θ-Al2O3 in C2/m, vacancy of Al next to a vacancy of O
functional: HSE06
remark: another spin is within 0.1 eV
total magnetisation (charge state +2): 3 μ_B